DFT results

Formula & Space group & Case & Functional & Density of states within about 0.2 eV of the Fermi level [states/eV per atom] \\
\hline
Ti2TaS2Se4 & Cm, No. 8 & -1% biaxial strain parallel to (001) & HSE06+D3(BJ) & 0.324 \\